Computed values

When CoNi5Cu4 (P4/mmm) is calculated with EAM (force field), the lowest optical phonon frequency at Γ (imaginary shown as negative) is 63.15 cm⁻¹. We ran PBEsol on InAlTe3 (P21/c) and found that its lowest optical phonon frequency at Γ (imaginary shown as negative) is 23.83 cm⁻¹.